First-principles data

tetragonal As2 Ba4 Cs3 Rb1 Sb2 in No. 107 | PBEsol | ΔH$_{mix}$ relative to Cs$_2$Ba$_2$AsSb (P4mm) and Rb$_2$Ba$_2$AsSb (P4mm): 0.193 meV per atom
tetragonal La$_2$Pt$_4$AuSn$_3$ intermetallic in No. 115, neutral Sn vacancy (8-fold site), supercell size: 30 atoms | HISS | mean density of states in a window of roughly ±0.4 eV centred on E$_F$: 0.435 states/eV per atom
2H-tantalum(IV) selenide, Hf replacing Ta, sublattice concentration 1/8 | HSE06+D3(BJ) (remark: doubtful: the cells may differ in a second way, such as a distortion that only some of them made, so their differences needn't come from the stated change) | mean density of states in a window of roughly ±0.4 eV centred on E$_F$: 0.367 states/eV per atom
PtPd3 in I4/mmm, (100) surface, 3.9 Å film | mBEEF | mean density of states in a window of roughly ±0.2 eV centred on E$_F$: 1.805 states/eV per atom
yttrium monoaluminate perovskite, Sn replacing Al, sublattice concentration 1/8 | LDA | net μ$_{spin}$ per cell: 0.943 Bohr magnetons | maximum local spin moment: 0.329 Bohr magnetons
tetragonal Au1 Cu1 O4 Rb10 Te2 in No. 139 | HSE06 | calculated electronic band gap: 2.30 eV
tetragonal B2 La2 N2 Ni1 Rh1 in No. 115, neutral Ni vacancy, 32-atom cell, chemical potentials of the pure elements | r²SCAN | defect formation enthalpy ΔH$_f$: 2.01 eV
In5Ga3As8 in Pmm2, Sn substituting for As (site 1 of 6), 1 in 16 | r²SCAN (remark: doubtful) | substitution energy: 1.61 eV
orthorhombic Ca$_5$InSi$_2$ (calcium indium silicide) in No. 69 | r²SCAN | lattice parameter along the a axis: 11.02 Å | b-axis length: 11.02 Å | c lattice constant: 15.25 Å
Sn3Ge7Si6 in Cm | GAM | calculated HOMO-LUMO gap: 0.000 eV
monoclinic V$_9$W$_2$ intermetallic in No. 12 | PBEsol | average volume per atom: 13.5 A^3/atom
Ba3MnNb2O9 in P-3m1, neutral Nb vacancy, 30-atom cell | sX-LDA (remark: doubtful) | calculated widest band gap in the vicinity of the Fermi level: 0.806 eV | calculated HOMO-LUMO gap: 0.223 eV | net μ$_{spin}$ per cell: 5 Bohr magnetons | maximum local spin moment: 3.819 Bohr magnetons
cubic Zr$_4$O (zirconium oxide) in No. 221, neutral Zr vacancy (14-fold site), O-rich limit, 40-atom supercell | MACE-MPA-0 (machine-learned potential) | defect formation enthalpy ΔH$_f$: 0.79 eV
hexagonal La$_3$Pt$_2$NiIn$_3$ intermetallic in No. 189 | v2-sregTM | mean density of states in a window of roughly ±0.4 eV centred on E$_F$: 0.695 states/eV per atom
rhombohedral Al1 As3 Ga4 N2 in No. 160 | r²SCAN | mean density of states in a window of roughly ±0.4 eV centred on E$_F$: 0.062 states/eV per atom
trigonal Hf1 La1 O6 Sb1 in No. 149 | TM (remark: doubtful) | harmonic mean of the directional hole effective masses: 3.353 m₀
tetragonal AgCu intermetallic in No. 129, (001) surface plane, 14.0 Å thick layer | PET-OMAD-S (machine-learned potential) | surface energy: 1.17 J m⁻²
SrGd2Al2O7 in I4/mmm, neutral O vacancy (site 1 of 3), 48-atom cell, from the pure elements | r²SCAN | defect formation enthalpy ΔH$_f$: 7.29 eV
Sc2MnRh3 in Cmmm, (100) surface, 4.4 Å film | PBEsol | work function: 4.15 eV
monoclinic Sc$_2$Pd$_5$PtSi (scandium palladium platinum silicide) in No. 8 | PBEsol | mean density of states in a window of roughly ±0.4 eV centred on E$_F$: 0.355 states/eV per atom
monoclinic O6 Pd1 Sr2 Te1 in No. 12, Na replacing Sr, sublattice concentration 1/6 | r²SCAN | net μ$_{spin}$ per cell: 1 Bohr magnetons | maximum local spin moment: 0.178 Bohr magnetons
monoclinic CuIrS$_2$ (copper iridium sulfide) in No. 11, (010) surface plane, 12.5 Å thick layer | PBEsol | average nearest-neighbor distance: 2.184 Å | film thickness (nucleus to nucleus): 10.55 Å | minimum distance between any two atoms: 2.116 Å
rhombohedral Ge1 Rh1 Te3 in No. 148, 2D sheet, 1 monolayer | rVV10 | electron affinity χ: 4.55 eV
trigonal Ba$_3$MnSn$_2$O$_9$ (barium manganese tin oxide) in No. 164, Nb replacing Sn, sublattice concentration 1/4 | WC (remark: doubtful: it includes the strain energy of another functional's geometry) | substitution energy: -5.23 eV